DFT results

Task: estimate the HSE06 with spin-orbit coupling where it matters, at 300 K result for tetragonal Ag1 Ga1 Mg2 Te4 in I-42m, no. 121.
Answer: density of states effective mass for electrons mde with the HSE06 hybrid functional 0.18 m₀

Q: What does HSE06 with spin-orbit coupling where it matters, at 300 K give for In2Sn3S7 in P21/m?
A: The density of states effective mass for electrons mde with the HSE06 hybrid functional is 1.34 m₀.

Q: What does HSE06 with spin-orbit coupling where it matters, at 300 K give for chalcopyrite cadmium silicon arsenide?
A: The density of states effective mass for electrons mde with the HSE06 hybrid functional is 0.09 m₀.

Task: estimate the HSE06 with spin-orbit coupling where it matters, at 300 K result for tetragonal perovskite strontium stannate.
Answer: density of states effective mass for electrons mde with the HSE06 hybrid functional 0.30 m₀

Q: What does HSE06 with spin-orbit coupling where it matters, at 300 K give for tetragonal Li2 Si1 Te4 Zn1 in I-42m, no. 121 (carriers: electrons)?
A: The density of states effective mass for electrons mde with the HSE06 hybrid functional is 0.48 m₀.

Q: What does HSE06 with spin-orbit coupling where it matters, at 300 K give for SrZn2O3 in Cmc21?
A: The density of states effective mass for electrons mde with the HSE06 hybrid functional is 0.33 m₀.

Task: estimate the HSE06 with spin-orbit coupling where it matters, at 300 K result for tetragonal Mo2 O6 Ta1 in P4₂/mnm, no. 136 (remark: without spin-orbit coupling).
Answer: density of states effective mass for electrons mde with the HSE06 hybrid functional 0.96 m₀

Q: What does HSE06 with spin-orbit coupling where it matters, at 300 K give for hexagonal Gd1 H1 I2 in P6₃/mmc, no. 194 (remark: without spin-orbit coupling)?
A: The density of states effective mass for electrons mde with the HSE06 hybrid functional is 3.50 m₀.

Q: What does HSE06 with spin-orbit coupling where it matters, at 300 K give for monoclinic Ba1 Bi2 O4 in C2/m, no. 12?
A: The density of states effective mass for electrons mde with the HSE06 hybrid functional is 1.04 m₀.

Q: What does HSE06 with spin-orbit coupling where it matters, at 300 K give for tetragonal Ge2 O6 Zr1 in P4₂/mnm, no. 136?
A: The density of states effective mass for electrons mde with the HSE06 hybrid functional is 0.84 m₀.

Task: estimate the HSE06 with spin-orbit coupling where it matters, at 300 K result for layered monoclinic germanium(IV) sulfide (carriers: electrons).
Answer: density of states effective mass for electrons mde with the HSE06 hybrid functional 1.57 m₀

Q: What does HSE06 with spin-orbit coupling where it matters, at 300 K give for monoclinic In3 Sb1 Se6 in C2/m, no. 12?
A: The density of states effective mass for electrons mde with the HSE06 hybrid functional is 0.64 m₀.